Calculated properties

At the DFT (r2SCAN) level, MgNa6O4 in #186 shows a modulus of rigidity of 32 GPa and a Young's modulus of 80 GPa.

At the r2SCAN+rVV10 level, Sc5SbTe4 in #87 shows a modulus of rigidity of 35 GPa and a Young's modulus of 90 GPa.